Within r2SCAN on r2SCAN+rVV10 geometries, one NH3 molecule in low-density SiO₂ glass (at one cell's bottleneck, in a ring of 9 Si and 9 O atoms, centred 2.8 Å from the nearest atom of the undisturbed glass, closest contact H to O 2.33 Å) (remark: not checked against measurements; the glass is a bond-switching model; one of the path's saddles is unconfirmed, so the barrier may be too low; a lower path may be missing; the top is approximate, as no saddle converged) is found to have a percolation barrier for permeation through the glass, measured from the free gas of -0.05 eV and an E_a for diffusion (highest transition state on the easiest route through the glass vs. the most stable site) of 0.49 eV.